Simulation summary

| Formula | Space group | Theory | Lowest zone-center optical phonon frequency (negative if imaginary) [1/cm] |
|---|---|---|---|
| Zr3Rh2Pt | P4/mmm | PBEsol | 44.03 |
| TlHF2 | P63/mmc | Hartree-Fock | -303.8 |